Computed values

At the PBEsol level, InAuAl2P4 [No. 25] (remark: without LO-TO splitting) shows a maximum zone-center phonon frequency (no LO-TO splitting) of 424 cm^-1.
According to LDA, ordered Cd0.8Zn0.2Se [No. 44] has a hole effective mass (harmonic mean over directions) of 0.096 m₀.
At the MACE-MPA-0+D3(BJ) (machine-learned potential) level, CuAgAl2Se4 [No. 82] (-2% biaxial strain in the (001) plane) shows an E(ε) − E(0) of 3.296 meV per atom and a mean biaxial stress (tension positive) of -1.204 GPa.
At the PBE+U level, Mn2SnO5 [No. 63] shows an enthalpy of formation of -2.0 eV/atom.
According to PET-MAD-S 1.6 (machine-learned potential), ZrTaSi2 [No. 25] (remark: doubtful: it relaxed to a cell whose proportions differ from the given one's by over 8%; without LO-TO splitting) has a maximum zone-center phonon frequency (no LO-TO splitting) of 397 cm^-1.
At the LDA level, Co2Pt3Si10 [I4/mmm] shows a DOS near E_F (about ±0.4 eV) of 0.193 states/eV per atom.
At the LDA level, wurtzite ZnSe [No. 186] shows a lowest Γ-point phonon frequency excluding acoustic modes (imaginary reported as negative) of 55.11 cm^-1 and a mean electronic dielectric constant ε_∞ of 7.311. As measured, ZnSe (F-43m) has an electronic permittivity of 5.7.
According to PBEsol, ordered Sc0.25Ga0.25Al0.5N [No. 111] (+0.75% shear strain between [001] and [100]) has an E(ε) − E(0) of 0.222 meV per atom and a τ_shear of 0.824 GPa.